Computed values

Task: estimate the r²SCAN shifted to the HSE06 gap result for Cd5(AsO4)3Cl (P63/m).
Answer: direct absorption edge (α = 1 μm⁻¹) 4.07 eV, theoretical absorption onset relative to the band gap 1.15 eV, direct absorption edge (α = 10 μm⁻¹) 4.86 eV, absorption coefficient at 589 nm from direct transitions 0.00 per μm and η_max of an ideal 0.5 μm thick solar cell (direct transitions only) 0.7 %

Task: estimate the r²SCAN+U result for AlVO3 (P-1).
Answer: rigidity modulus 115 GPa, Young's modulus 297 GPa, Poisson ratio (ν) 0.29, density ρ 4.48 g cm⁻³, modulus of hydrostatic compression 239 GPa and universal anisotropy factor AU 0.17

Task: estimate the r²SCAN+rVV10 result for K2Na(CO3)(HCO3)·2H2O (Pnma).
Answer: dE_g/dP 127 meV/GPa, theoretical dE_g/d ln V -3.12 eV, theoretical hydrostatic deformation potential of the lowest direct gap (dE/d ln V) -3.13 eV and modulus of hydrostatic compression 24.6 GPa

Task: estimate the r2SCAN result for Ca3RhSn (Fmmm).
Answer: Rh 4d orbital occupancy per atom 9.0, rhodium 4d band centre (filled states only, Fermi level at zero) -1.72 eV, Sn 5s orbital occupancy per atom 1.6, tin 5s band centre (filled states only, Fermi level at zero) -7.19 eV, Sn 5p orbital occupancy per atom 3.9 and tin 5p band centre (filled states only, Fermi level at zero) -1.86 eV

Task: estimate the r2SCAN result for CaLaIn2 (I4/mmm).
Answer: rigidity modulus 26.1 GPa, Young's modulus 66.0 GPa, Poisson ratio (ν) 0.26, density ρ 5.74 g cm⁻³, modulus of hydrostatic compression 46.4 GPa and universal anisotropy factor AU 0.38

Task: estimate the r2SCAN result for Na3Cr3USe8 (R-3m).
Answer: distance to the convex hull 31 meV/atom, cohesive energy of the solid 3.79 eV per atom, density ρ 5.28 g cm⁻³ and formation energy with SOC -1.169 eV per atom

Q: What does r2SCAN give for CaCo4Sb12 (Im-3)?
A: The ωp is 2.19 eV, the root-mean-square Fermi velocity is 3.20 ×10⁵ m/s, the product of resistivity and mean free path is 37.3 ×10⁻¹⁶ Ω m² and the spin polarization of the current is 85 %.

Task: estimate the r2SCAN result for Y3MgCu2AgIn2 (Amm2).
Answer: average partial charge on yttrium by Bader partitioning 1.59 e, average partial charge on magnesium by Bader partitioning 1.33 e, average partial charge on copper by Bader partitioning -1.65 e, average partial charge on silver by Bader partitioning -1.56 e and average partial charge on indium by Bader partitioning -0.61 e

Q: What does r2SCAN give for CaMnCoC2 (I-4m2)?
A: The Co–C nearest-neighbor distance is 1.94 Å, the Mn–C nearest-neighbor distance is 1.94 Å and the Ca–C nearest-neighbor distance is 2.94 Å.

Q: What does r2SCAN give for SrAl3(BO3)4 (R32)?
A: The magnitude of the Al quadrupole coupling constant is 4.47 MHz and the highest nuclear quadrupole resonance frequency of aluminum is 1.34 MHz.

Q: What does r2SCAN give for K2TiO2Se (C2/c)?
A: The electron m* (∥ c) is 1.1 m₀, the electron effective mass along [010] is 2.1 m₀ and the electron effective mass along a is 8.4 m₀.

Q: What does r²SCAN+rVV10 shifted to the HSE06 gap give for Rb2MnSnS4 (I-4)?
A: The long-wavelength refractive index is 2.10, the optical dielectric constant is 4.42, the refractive index at a wavelength of 589 nm is 2.22, the birefringence Δn at long wavelengths is 0.144, the optical birefringence at 589 nm is 0.155 and the Abbe number (νd) is 9.8.

Task: estimate the r²SCAN+rVV10 result for C24H20AsI (I-4).
Answer: C 2p orbital occupancy per atom 3.1, H 1s orbital occupancy per atom 0.7, hydrogen 1s band centre (filled states only, valence band top at zero) -6.64 eV, As 4s orbital occupancy per atom 1.1, arsenic 4s band centre (filled states only, valence band top at zero) -13.18 eV and As 4p orbital occupancy per atom 2.5

Task: estimate the r2SCAN result for NdCoH6 (R-3m).
Answer: average partial charge on neodymium by Bader partitioning 2.05 e, average partial charge on cobalt by Bader partitioning 0.33 e and average partial charge on hydrogen by Bader partitioning -0.40 e

Q: What does r²SCAN+U give for Co3Nb(PO4)4 (Pm)?
A: The theoretical energy gap is 0.88 eV.

Q: What does r2SCAN give for Sr2Pd3AgZn4 (P-4m2)?
A: The bandwidth of hyperbolic dispersion is 0.00 eV and the mean imaginary dielectric constant ε₂ due to interband transitions at wavelengths of 800 to 2500 nm is 40.